DFT results

- c-Si, complex formed by substitutional Ag and interstitial H, charge +1, spin 1/2, about C1 symmetry, nucleus: Si with 4 Si at 2.36 to 2.37 Å, 3.76 Å from the atom with the most spin: PBEsol on HSE06 geometries (remark: the isotropic part lacks core polarization) isotropic ²⁹Si hyperfine coupling a -15.6 MHz, axial ²⁹Si hyperfine coupling b (A∥ = a + 2b) -3.86 MHz